r²SCAN+rVV10 run on RP-structured Ba2ZrO4, (001) film at 0% biaxial strain, space group I4/mmm (remark: not checked against measurements; functionals give different space groups) finished: theoretical energy band gap = 3.61 eV